adsorbate-free GaP(110), reaction Te (adatom) + P (top layer) → Te (top layer) + P (adatom) (an adatom's exchange into the top layer), in-plane supercell area 1.25 nm² | rev-vdW-DF2//r2SCAN+rVV10 (remark: not checked against measurements) | E_rxn 0.75 eV | reaction energy to the product, at the best site found 0.56 eV
elementary step *CO → *C + *O on Ru(10-15) in the presence of 8.9 preadsorbed CO per nm², slab cell with a surface area of 1.35 nm² | r2SCAN+rVV10//rev-vdW-DF2 (remark: the same calculation in rev-vdW-DF2 missed its lab check on clean surfaces' barriers; the layer rearranges into a higher form than its reference, and a lower one may exist; the search may have missed a lower arrangement of the layer; any barrier to entering the layer is left out) | E_a,app (from the gas-phase reactant) -0.84 eV
a free-standing (111) film of 5 cation layers cut from polar orthorhombic (Pca21) HfO2, polar axis c, 1×2 cell, with 3 × (OH⁻ added on the positive face and H⁺ added on the negative face) per 90 Å² cell | r2SCAN+rVV10 (remark: not checked against measurements) | mean bond length ⟨d⟩ between OH and its 2 cation neighbours on the face with negative bound charge 2.20 Å | mean Bader charge on OH bonded to 2 cations at the negative polar face -0.70 e
zinc-blende boron nitride, Si at an interstitial site, uncharged | HSE (remark: from a small supercell, whose images affect the defect strongly) | distance between Si and its nearest B neighbour 1.94 Å | bond-stretching force constant k between Si and its nearest B neighbor 12.1 eV/Å²
gas-phase reaction SiF3(NHMe) → SiHF3 + HN=CH2 | transition-state theory on ωB97M-V//PBE0-D3(BJ) (remark: not checked against measurements) | log10(k∞/s⁻¹) at 200 °C -25.2 | log10(k∞/s⁻¹) at 300 °C -18.5 | log10(k∞/s⁻¹) at 400 °C -13.9
wurtzite gallium mononitride (P6₃mc, hexagonal), Er-for-Ga substitution, isotropic average, with 1e20 neutral defects per cm³ | r2SCAN + T-matrix and Boltzmann transport (remark: this method missed its lab check) | κ_lat at room temperature with boundary scattering (L = 20 nm) 16.9 W m⁻¹ K⁻¹ | κ_lat at room temperature with boundary scattering (L = 100 nm) 36.5 W m⁻¹ K⁻¹ | κ_lat at room temperature with boundary scattering (L = 1000 nm) 61.4 W m⁻¹ K⁻¹
In-Ga-Zn oxide (amorphous, 2:2:1 metal atomic ratio), O atom (bonded to 1 In, 1 Ga and 1 Zn; 3.90 Å from the defect) at interstitial H (charge +1; as a hydroxyl; nearest metals In at 2.3 Å, In at 2.6 Å, In at 2.7 Å, In at 2.7 Å and Ga at 3.0 Å) | HSE06 on r2SCAN geometries (remark: such values missed their lab check; a learned potential made the glass; includes a lasting rearrangement of the glass) | C_Q(¹⁷O) 4.34 MHz
the aqueous reaction H2O + Hf(OH)3(OAl(OH)2(H2O)) → Al(OH)3(H2O) + Hf(OH)4, undissociated molecules at 1 mol/L in pure water, no explicit solvent | ωB97M-V/SMD//B3LYP-D4 (remark: checked against only a few measurements) | change in Gibbs energy on reaction at 25 °C 12.1 kJ/mol | reaction electronic energy 45.6 kJ/mol
indium gallium oxide (amorphous, 3 In per 1 Ga), In atom (neighbours O at 2.12, 2.13, 2.22, 2.27 and 2.44 Å; H at 1.88 Å; nearest metal In at 3.14 Å; 1.88 Å from the defect) at an O vacancy holding one H (charge +1; as H on metal; the missing O was bonded to 4 In; nearest metals In at 2.0 Å, In at 2.4 Å, In at 2.5 Å, In at 2.6 Å and In at 3.2 Å) | r²SCAN (remark: such values missed their lab check, which had only other elements; a learned potential made the glass) | C_Q(¹¹⁵In) -251 MHz | quadrupolar asymmetry parameter η_Q 0.10
amorphous Ga2O3, O atom (bonded to 3 Ga; 2.79 Å from the defect) at interstitial H (charge -1; as H on metal; nearest metals Ga at 1.6 Å, Ga at 2.0 Å, Ga at 2.7 Å, Ga at 2.8 Å and Ga at 3.2 Å) | LAK on r2SCAN geometries (remark: such values missed their lab check; a learned potential made the glass; usually not the lowest form at this charge) | C_Q(¹⁷O) 6.67 MHz
fcc nickel, Hf at a substitutional site | RPBE | on-site magnetic moment of the solute -0.2 Bohr magnetons | change in total magnetic moment due to the defect -3.9 Bohr magnetons
[Ga(C₂HO₄)(H₂O)₅]²⁺ complex in water, octahedral, singlet, ligand bound by 1 carboxyl O, protonated at carboxyl O; ligand, in any protonation state: oxalate | ωB97M-V/SMD//B3LYP-D4 with 12 explicit outer waters | summed IAO partial charge of the outer waters 0.75 e
alpha-quartz SiO2 (P3221), Hf on Si's site next to a vacancy of O, net spin 0 μB at charge +2 and 1 μB at charge +1, in a metastable form at charge +1 | DD-r2SCAN (remark: it has rearranged away from the named sites; one charge is never the lowest (negative U); an unsure charge correction; one vibration describes it poorly; such barriers missed their lab check, and real ones can be far lower) | hole capture barrier from Marcus theory (initial charge state +1) 2.34 eV
wurtzite zinc monoxide (P6₃mc, hexagonal), La-for-Zn substitution, direction-averaged, defect charge +1, carrier-phonon scattering not included | HSE06 (partly with r2SCAN force constants) + T-matrix and Boltzmann transport (remark: the same calculation in r2SCAN missed its lab check on dopants that give free carriers; the defect's scattering is probably a little low) | κ_L at room temperature with 1 × 10¹⁷ defects/cm³ 54.0 W m⁻¹ K⁻¹ | κ_L at room temperature with 1 × 10¹⁸ defects/cm³ 52.7 W m⁻¹ K⁻¹ | lattice thermal conductivity κ_l (300 K, 1e19 defects/cm³) 45.2 W m⁻¹ K⁻¹ | lattice thermal conductivity κ_L (300 K, 1e20 defects/cm³) 28.6 W m⁻¹ K⁻¹ | κ_ph (T = 300 K, n_def = 1 × 10²¹ cm⁻³) 10.9 W m⁻¹ K⁻¹
an intermediate of the gas-phase oxidative addition Rh(C2H4)Cp + SiH2Cl2 → Rh(SiH2Cl)(C2H4)CpCl, singlet, with both the old and the new bonds, off the path | ωB97X-D3(BJ) | entropy change from the isolated reactants at 298 K and 1 bar -171.6 J/(mol K) | sum of Hirshfeld charges on the atoms of the first reactant 0.06 e
gas-phase reaction e + Rh(SiH₃)(CO) → SiH₃⁺ + Rh(CO) + 2e | r2SCAN-D4//ωB97X-D3(BJ) (remark: not checked against measurements) | thermochemical threshold at 0 K 11.31 eV
surface reaction between MoOCl₃* and AlH₂* giving AlH₂Cl* and MoOCl₂* on molybdenum (110) | harmonic transition-state theory on optB88-vdW//rev-vdW-DF2 (remark: the same calculation in rev-vdW-DF2 missed its lab check on barriers; only an estimate, as no saddle converged; further bonds break past the saddle) | log10 of the site-normalized forward rate constant in s⁻¹ at unit coverages, 200 °C 0.9 | log10 of the site-normalized forward rate constant in s⁻¹ at unit coverages, 300 °C 2.9 | log10 of the site-normalized forward rate constant in s⁻¹ at unit coverages, 400 °C 4.3 | log10 of the reverse rate constant in s⁻¹ at 300 °C, per site at unit coverages 1.1
gaseous RhCl(OH), name: chloro(hydroxo)rhodium | binary-encounter-Bethe (BEB) theory on Hartree-Fock orbitals with an ωB97M-V threshold (remark: not checked against measurements; Hartree-Fock's electronic state may differ from DFT's) | 12 eV total electron ionisation (EI) cross-section 0.362 Å² | 15 eV total electron ionisation (EI) cross-section 1.41 Å² | 20 eV total electron ionisation (EI) cross-section 3.48 Å² | 30 eV total electron ionisation (EI) cross-section 6.42 Å² | 50 eV total electron ionisation (EI) cross-section 8.96 Å² | 70 eV total electron ionisation (EI) cross-section 9.62 Å²
single W adatom on one pseudomorphic layer of Zn grown on Cu(111) | r2SCAN+rVV10 (remark: not checked against measurements; the adatom is metastable, as it's lower once it enters or rearranges the surface; functionals disagree on its spin; the added element's arrangement is assumed) | surface migration energy by the hopping mechanism, easiest direction 0.447 eV
fluorinated anatase TiO2(101), with 5.2 terminal F and 5.2 bridging F per nm², etch step *TiF2 + *O + HF(g) + H2O(g) → *TiF2-F + *O-H + H2O(g) (HF splitting its H-F bond over TiF2 and O, with H2O as the proton's relay), 1.16 nm² slab cell | rev-vdW-DF2//r2SCAN+rVV10 (remark: not checked against measurements; a higher saddle may lie on the way; the product is barely a minimum; the saddle covers only a later part of the step; the saddle covers only part of the step) | E_TS − E_products(ads) 0.04 eV
interstitial H2O (molecular or as 2 OH) in a-In-Ga-Zn-O with In:Ga:Zn = 4:1:1, at a site beside a void where it rests at charge 0 as two hydroxyls, with O bonded to Ga at 1.86 Å, In at 2.19 Å, and O bonded to Zn at 2.10 Å, In at 2.25 Å, In at 2.27 Å | HSE (remark: a learned potential made the glass; not checked against measurements, and a related check on crystals missed; one site in one model) | energy change on splitting the molecule into two hydroxyl groups -0.58 eV
LiF (100), ligand transfer F* + HCl → Cl* + HF, which hands Cl to a top Li atom (originally bonded to 5 F), 1.18 nm² slab cell | transition-state theory on rev-vdW-DF2//r2SCAN+rVV10 (remark: r2SCAN+rVV10 missed its lab check on barriers; a lower path may exist) | log10 r (r in s⁻¹ per free site) from the gas phase at 1 Torr, 150 °C -4.1 | log10 r (r in s⁻¹ per free site) from the gas phase at 1 Torr, 250 °C -2.7 | log10 r (r in s⁻¹ per free site) from the gas phase at 1 Torr, 350 °C -1.8 | common logarithm of the elementary-step rate constant in s⁻¹ at 150 °C, referenced to the adsorbed state 2.6 | common logarithm of the elementary-step rate constant in s⁻¹ at 250 °C, referenced to the adsorbed state 4.4 | common logarithm of the elementary-step rate constant in s⁻¹ at 350 °C, referenced to the adsorbed state 5.7
free-standing (110) slab of tetragonal (P42/nmc) Hf₀.₅Zr₀.₅O₂ with 6 cation layers, 3.6 x 3.6 x 5.2 Å reference cell for hkl, interleaved Hf and Zr planes, uncovered surfaces | r2SCAN+rVV10 (remark: not checked against measurements; it may have no barrier to the lower form; only metastable) | out-of-plane distance between metal-ion layers 1 and 2, numbered from each free surface and averaged over the two 2.592 Å | out-of-plane distance between metal-ion layers 2 and 3, numbered from each free surface and averaged over the two 2.557 Å | out-of-plane distance between metal-ion layers 3 and 4, numbered from each free surface and averaged over the two 2.547 Å
clean AlN(10-10), C atom (in C2H3O2; bonded to 3 H and C) of reacted acetic acid (split into C2H3O2 (on Al) and H (on N)), at a coverage of 1.08/nm² | HSE06 ΔSCF on r2SCAN+rVV10 geometries (remark: its lab check passed, but had no case like this; other products may be lower) | C 1s binding energy (referenced to the vacuum level of the adsorbate-free surface, calibrated to one measured line) 290.93 eV